DFT results

When the (0001) surface of NaReN2 (P63/mmc) is calculated with r2SCAN+rVV10, the γ_surf is 1.43 J m⁻². We ran r2SCAN on the (118) surface of Cd2Pb3Bi (I41/amd) and found that its γ_surf is 0.33 J m⁻². When the (010) MgGa2Te4 surface (Pc) is calculated with r2SCAN, the γ_surf is 0.29 J m⁻². We ran PBEsol on the (010) fergusonite LaNbO4 surface (C2/c) and found that its γ_surf is 0.60 J m⁻². We ran r2SCAN on the (331) Mg2PtGa surface (F-43m) and found that its γ_surf is 0.70 J m⁻². When the (11-2) Ti2Al3 surface (C2/m) is calculated with PBEsol, the γ_surf is 1.67 J m⁻². We ran r2SCAN on the (110) monoclinic Sr2CaWO6 surface and found that its γ_surf is 1.13 J m⁻². We ran r2SCAN+rVV10 on the (100) Ba4Pt2Bi surface (I-42d) and found that its γ_surf is 0.47 J m⁻². When the (101) tetragonal β-Bi2O3 surface is calculated with r2SCAN, the γ_surf is 0.37 J m⁻². When the (100) Ni(BF4)F surface (P4/n) is calculated with r2SCAN+U+rVV10, the γ_surf is 0.50 J m⁻². We ran r2SCAN on the (01-12) BeGa2O4 surface (R-3) and found that its γ_surf is 1.50 J m⁻². When the (211) RaNbO3 surface (Pm-3m) is calculated with r2SCAN, the γ_surf is 1.32 J m⁻².